{"formula": "Be₂GeSiAs₄", "sg": "I4̄", "case": "V_Be defect, site 2a at 0 0 0", "xc": "r²SCAN with HSE06 band edges", "remark": "further charges may be stable", "charge-state transition level (−/2−) referenced to the VBM [eV]": 0.72, "charge-state transition level (−/2−) under the CBM [eV]": 0.53}
{"formula": "Rb3Pr3P4S16", "sg": "P-1", "case": "Cl on S's site, site 2i at 0.27 0.08 0.7", "xc": "HSE06", "remark": "4f levels left out", "charge-state transition level (+/−) referenced to the VBM [eV]": 1.63, "charge-state transition level (+/−) under the CBM [eV]": 1.64}
{"formula": "Cs4Mg3H10", "sg": "Cmce", "case": "Li on Mg's site, site 4a at 0 0 0", "xc": "HSE06", "charge-state transition level (+/−) referenced to the VBM [eV]": 2.15, "charge-state transition level (+/−) under the CBM [eV]": 2.12}
{"formula": "Ba₂NH", "sg": "R3̄m", "case": "Baᵢ defect", "xc": "HSE06", "remark": "further charges may be stable", "charge-state transition level (2+/+) referenced to the VBM [eV]": 1.39, "charge-state transition level (2+/+) under the CBM [eV]": 0.59, "charge-state transition level (+/0) referenced to the VBM [eV]": 1.56, "donor ionization energy (+/0) [eV]": 0.42}